DFT results

Crystal; Space group; System; Method; Result; measured
wurtzite zinc(II) sulfide; -; (10-10)-oriented surface, film thickness 13.1 Å; PBE; calculated minimum direct band gap 2.315 eV; bulk ZnS (2H, P63mc): band gap 3.91 eV (2 K, gap at Gamma)
NbN; I41md; neutral H interstitial, 36-atom cell, N-rich; PBE; defect formation energy 1.26 eV; -